First-principles data

Calculations on the (001) surface of VPt [P4/mmm] (ending in V over Pt) with r²SCAN yield a WF of 4.81 eV.
With r²SCAN, we obtain for the (011) surface of Y4Pd3Ge [Pmm2] (ending in Y over Pd and Ge) a WF of 3.35 eV.
With r²SCAN, we obtain for the (11-20) surface of Zr6RhBi2 [P-62m] (ending in 2 Zr over RhBi2) a WF of 3.34 eV.
Calculations on the (10-10) surface of Nb5Si3B [P63/mcm] (ending in Si over Nb) with r²SCAN yield a WF of 4.63 eV.
Calculations on half-Heusler BiHoPd (100) (top layer HoBi, then Pd) with r²SCAN yield a WF of 3.22 eV.
Calculations on Mg4PdRh (001) [P4/mmm, no. 123] (top layer Mg, then Pd) with r²SCAN yield a WF of 3.05 eV.
Calculations on the (100) surface of Li2PtIn [F-43m] (ending in LiPt over LiIn) with r²SCAN yield a WF of 3.43 eV.
Calculations on the (0001) surface of Hf2CN [R-3m] (ending in half a plane of N over Hf) with r²SCAN yield a WF of 5.04 eV.
With r²SCAN, we obtain for CeIr2Si (001) [I4_1/amd, no. 141] (top layer Ir, then Ce) a WF of 3.76 eV.
With r2SCAN+rVV10, we obtain for BaBi2Zn (103) [I4/mmm, no. 139] (top layer Bi, then Ba) a WF of 3.57 eV.
Calculations on the (0001) surface of FeTa3S6 [P6322] (ending in Fe over 3 S) with r²SCAN yield a WF of 3.03 eV.
Calculations on Al2CMo3 (100) [P4_132, no. 213] (top layer Mo, then Al) with r²SCAN yield a WF of 4.25 eV.